Computed values

Q: What does OFR2 give for HgLi2SiSe4 in No. 82?
A: The average volume per atom is 23.8 Å3/atom.

Task: estimate the GGA-PBEsol result for SnMnIn in No. 129 (remark: without LO-TO splitting).
Answer: highest phonon wavenumber at q = 0 (without LO–TO splitting) 210 1/cm

Q: What does TM give for Al4Pt3Co in No. 146 (remark: doubtful: it includes the strain energy of another functional's geometry)?
A: The energy of mixing ΔE_mix (reference states: PtAl and CoAl, both in space group P213) is 29.05 meV atom⁻¹.

Q: What does GFN1-xTB (tight binding) give for ordered GaP0.25As0.5Sb0.25 in No. 82 (-1% axial strain in the [110] direction)?
A: The elastic strain energy is 0.630 meV atom⁻¹ and the applied uniaxial stress (σ > 0 for tension) is -0.827 GPa.